Computed values

Calculations on wurtzite GaN with r2SCAN's bands and phonons, by Fröhlich's formula yield a Fröhlich coupling α of the more strongly coupled carrier, with r2SCAN's phonons of 1.1.